Simulation summary

compound, case, theory, remark, result
first transition state in the aqueous oxidation of the Si-Si bond of SiH(OSiH3)(SiH3)-SiH3 (a cluster model of silicon's native oxide) by H2SO5, "3 further explicit waters, etchant at 1 mol/L, its parts already together, multistep oxidation; at this point: Si-O forms and H transfer", B3LYP-D4/C-PCM, -, Si-Si bond distance (bond to the leaving group) 2.346 Å; abs(ν_imag) 118 cm-1; forming Si–O bond distance 2.358 Å; entering group–reaction centre–leaving group angle 77 deg
transition state of the gas-phase reaction CoCp(CO) + Si(OH)3(Si(OH)3) → Co(Si(OH)3)2Cp(CO), "singlet path; second reactant: a molecular model of an oxygen vacancy, which is an Si-Si bond; surface modeled: silica", ωB97X-D3(BJ), "another of the model's groups binds in the highest saddle, which may lie too low; spin-contaminated", "length of the breaking Si–Si bond 2.38 Å; Si-Si Mayer bond order (breaking bond) 0.72; shorter forming Co-Si bond length 2.63 Å; Mayer bond order of the shorter forming Co-Si bond 0.24; Co-Si bond distance, longer forming bond 2.70 Å; Mayer bond order for the longer incipient Co-Si bond 0.28"
second transition state in the aqueous oxidation of the Si-Si bond of SiH(SiH3)F-SiH3 (a cluster model of silicon) by H2O2 with HF, "3 further explicit waters, etchant at 1 mol/L, its parts already together, multistep oxidation; at this point: 2 Si-O bonds form, Si-Si breaks and O-O breaks", B3LYP-D4/C-PCM, -, Si-Si bond distance (bond to the leaving group) 2.423 Å; abs(ν_imag) 444 cm-1; forming Si–O bond distance 2.898 Å; entering group–reaction centre–leaving group angle 105 deg
first transition state in the aqueous oxidation of the Si-Si bond of Si(SiH₃)(OH)₂-SiH₃ (a cluster model of silicon) by H₂O₂, "2 further explicit waters, etchant at 1 mol/L, multistep oxidation; at this point: Si-O forms and 2 H transfers", B3LYP-D4/C-PCM, -, Si-Si bond distance (bond to the leaving group) 2.363 Å; abs(ν_imag) 508 cm-1; forming Si–O bond distance 1.875 Å; entering group–reaction centre–leaving group angle 91 deg
"second transition state in the aqueous cleavage of the Si-Si bond of SiH(OH)-Si on an edge of a ten-atom cage cut from silicon and capped with H, as on a (100) face (a cluster model of silicon) by F⁻ with NH4⁺", "3 further explicit waters, etchant at 1 mol/L, its parts already together, associative path; at this point: Si-Si breaks", B3LYP-D4/C-PCM, -, Si-Si bond distance (bond to the leaving group) 3.569 Å; abs(ν_imag) 37 cm-1
intermediate in the aqueous oxidation of the Si-Si bond of Si(SiH3)3-SiH3 (a cluster model of silicon) by H2O2 with NH3, "3 further explicit waters, etchant at 1 mol/L, its parts already together, multistep oxidation; at this point: with the bond whole", B3LYP-D4/C-PCM, -, Si-Si bond distance (bond to the leaving group) 2.358 Å
the third intermediate in the aqueous oxidation of the Si-Si bond of SiF3-SiF3 (a cluster model of silicon) by H2O2, "3 further explicit waters, etchant at 1 mol/L, multistep oxidation; at this point: adduct", B3LYP-D4/C-PCM, -, Si-Si bond distance (bond to the leaving group) 2.339 Å; new Si–O bond length 1.673 Å; angle between the newly bound group and the leaving group at the reaction center 123 deg